{"compound": "2H graphite (C)", "experimental value": "refractive index 2.52 (graphite, at 550 nm, ellipsometry)", "method": "rev-vdW-DF2", "reflectance at 589 nm [%]": 28.10, "real part of the complex refractive index at 589 nm": 2.598, "imaginary part of the refractive index at 589 nm": 1.228, "real part of the complex refractive index at 193 nm": 0.921}